| formula | symmetry | functional | remark | result |
|---|---|---|---|---|
| Ca6ZrO8 | Fm-3m | HSE06 | - | lattice thermal conductivity along a at 300 K by the Boltzmann equation in HSE06 6.89 W/(m K); lattice thermal conductivity along b at 300 K by the Boltzmann equation in HSE06 6.89 W/(m K); lattice thermal conductivity along c at 300 K by the Boltzmann equation in HSE06 6.89 W/(m K); free path beyond which half of the heat is carried at 300 K by the Boltzmann equation in HSE06 50.1 nm; mean lattice thermal conductivity with one isotope of each element at 300 K by the Boltzmann equation in HSE06 6.98 W/(m K); share of the heat-carrying phonons' scattering that is by four-phonon collisions at 300 K by the Boltzmann equation in HSE06 5.0 % |
| Zn4Se3S | P-43m | HSE06 | - | lattice thermal conductivity along a at 300 K by the Boltzmann equation in HSE06 16.06 W/(m K); lattice thermal conductivity along b at 300 K by the Boltzmann equation in HSE06 16.06 W/(m K); lattice thermal conductivity along c at 300 K by the Boltzmann equation in HSE06 16.06 W/(m K); free path beyond which half of the heat is carried at 300 K by the Boltzmann equation in HSE06 194.4 nm; mean lattice thermal conductivity with one isotope of each element at 300 K by the Boltzmann equation in HSE06 16.76 W/(m K); share of the heat-carrying phonons' scattering that is by four-phonon collisions at 300 K by the Boltzmann equation in HSE06 13.8 % |
| ORaSZn | No. 63 | HSE06 | - | lattice thermal conductivity along a at 300 K by the Boltzmann equation in HSE06 2.81 W/(m K); lattice thermal conductivity along b at 300 K by the Boltzmann equation in HSE06 2.12 W/(m K); lattice thermal conductivity along c at 300 K by the Boltzmann equation in HSE06 3.64 W/(m K); free path beyond which half of the heat is carried at 300 K by the Boltzmann equation in HSE06 34.3 nm; mean lattice thermal conductivity with one isotope of each element at 300 K by the Boltzmann equation in HSE06 2.87 W/(m K); share of the heat-carrying phonons' scattering that is by four-phonon collisions at 300 K by the Boltzmann equation in HSE06 10.1 % |
| AlGeO3 | No. 162 | HSE06 | - | lattice thermal conductivity along a at 300 K by the Boltzmann equation in HSE06 50.54 W/(m K); lattice thermal conductivity along b at 300 K by the Boltzmann equation in HSE06 50.54 W/(m K); lattice thermal conductivity along c at 300 K by the Boltzmann equation in HSE06 33.78 W/(m K); free path beyond which half of the heat is carried at 300 K by the Boltzmann equation in HSE06 217.6 nm; mean lattice thermal conductivity with one isotope of each element at 300 K by the Boltzmann equation in HSE06 46.64 W/(m K); share of the heat-carrying phonons' scattering that is by four-phonon collisions at 300 K by the Boltzmann equation in HSE06 1.8 % |
| stannite-type CuInSe4Zn2 | - | HSE06 | - | lattice thermal conductivity along a at 300 K by the Boltzmann equation in HSE06 7.77 W/(m K); lattice thermal conductivity along b at 300 K by the Boltzmann equation in HSE06 7.77 W/(m K); lattice thermal conductivity along c at 300 K by the Boltzmann equation in HSE06 8.06 W/(m K); free path beyond which half of the heat is carried at 300 K by the Boltzmann equation in HSE06 117.5 nm; mean lattice thermal conductivity with one isotope of each element at 300 K by the Boltzmann equation in HSE06 7.96 W/(m K); share of the heat-carrying phonons' scattering that is by four-phonon collisions at 300 K by the Boltzmann equation in HSE06 14.1 % |
| Ga10O16Zn | No. 160 | HSE06 | - | lattice thermal conductivity along a at 300 K by the Boltzmann equation in HSE06 12.55 W/(m K); lattice thermal conductivity along b at 300 K by the Boltzmann equation in HSE06 12.55 W/(m K); lattice thermal conductivity along c at 300 K by the Boltzmann equation in HSE06 12.91 W/(m K); free path beyond which half of the heat is carried at 300 K by the Boltzmann equation in HSE06 95.4 nm; mean lattice thermal conductivity with one isotope of each element at 300 K by the Boltzmann equation in HSE06 12.78 W/(m K); share of the heat-carrying phonons' scattering that is by four-phonon collisions at 300 K by the Boltzmann equation in HSE06 3.8 % |
| O4SiTh | No. 141 | HSE06 | - | lattice thermal conductivity along a at 300 K by the Boltzmann equation in HSE06 13.97 W/(m K); lattice thermal conductivity along b at 300 K by the Boltzmann equation in HSE06 13.97 W/(m K); lattice thermal conductivity along c at 300 K by the Boltzmann equation in HSE06 18.71 W/(m K); free path beyond which half of the heat is carried at 300 K by the Boltzmann equation in HSE06 94.9 nm; mean lattice thermal conductivity with one isotope of each element at 300 K by the Boltzmann equation in HSE06 15.59 W/(m K); share of the heat-carrying phonons' scattering that is by four-phonon collisions at 300 K by the Boltzmann equation in HSE06 4.1 % |
| Gd2TiO5 | Pnma | HSE06 | without scattering by spins | lattice thermal conductivity along a at 300 K by the Boltzmann equation in HSE06 4.86 W/(m K); lattice thermal conductivity along b at 300 K by the Boltzmann equation in HSE06 8.58 W/(m K); lattice thermal conductivity along c at 300 K by the Boltzmann equation in HSE06 5.20 W/(m K); mean lattice thermal conductivity with one isotope of each element at 300 K by the Boltzmann equation in HSE06 6.25 W/(m K); lattice thermal conductivity in its best direction at 300 K by the Boltzmann equation in HSE06 8.58 W/(m K) |
| O4Y2 | No. 12 | HSE06 | - | lattice thermal conductivity along a at 300 K by the Boltzmann equation in HSE06 17.57 W/(m K); lattice thermal conductivity along b at 300 K by the Boltzmann equation in HSE06 17.81 W/(m K); lattice thermal conductivity along c at 300 K by the Boltzmann equation in HSE06 15.28 W/(m K); free path beyond which half of the heat is carried at 300 K by the Boltzmann equation in HSE06 43.3 nm; mean lattice thermal conductivity with one isotope of each element at 300 K by the Boltzmann equation in HSE06 16.95 W/(m K); share of the heat-carrying phonons' scattering that is by four-phonon collisions at 300 K by the Boltzmann equation in HSE06 3.3 % |
| B2O6SnZn | No. 148 | HSE06 | - | lattice thermal conductivity along a at 300 K by the Boltzmann equation in HSE06 9.92 W/(m K); lattice thermal conductivity along b at 300 K by the Boltzmann equation in HSE06 9.92 W/(m K); lattice thermal conductivity along c at 300 K by the Boltzmann equation in HSE06 7.15 W/(m K); free path beyond which half of the heat is carried at 300 K by the Boltzmann equation in HSE06 35.6 nm; mean lattice thermal conductivity with one isotope of each element at 300 K by the Boltzmann equation in HSE06 9.30 W/(m K); share of the heat-carrying phonons' scattering that is by four-phonon collisions at 300 K by the Boltzmann equation in HSE06 7.1 % |
| MnV4O12 | C2 | HSE06 | without scattering by spins | lattice thermal conductivity along a at 300 K by the Boltzmann equation in HSE06 1.72 W/(m K); lattice thermal conductivity along b at 300 K by the Boltzmann equation in HSE06 1.52 W/(m K); lattice thermal conductivity along c at 300 K by the Boltzmann equation in HSE06 2.19 W/(m K); mean lattice thermal conductivity with one isotope of each element at 300 K by the Boltzmann equation in HSE06 1.76 W/(m K); lattice thermal conductivity in its best direction at 300 K by the Boltzmann equation in HSE06 2.21 W/(m K) |
| AsBiNiO5 | No. 2 | HSE06 | without scattering by spins | lattice thermal conductivity along a at 300 K by the Boltzmann equation in HSE06 4.61 W/(m K); lattice thermal conductivity along b at 300 K by the Boltzmann equation in HSE06 3.84 W/(m K); lattice thermal conductivity along c at 300 K by the Boltzmann equation in HSE06 4.41 W/(m K); mean lattice thermal conductivity with one isotope of each element at 300 K by the Boltzmann equation in HSE06 4.29 W/(m K); lattice thermal conductivity in its best direction at 300 K by the Boltzmann equation in HSE06 5.00 W/(m K) |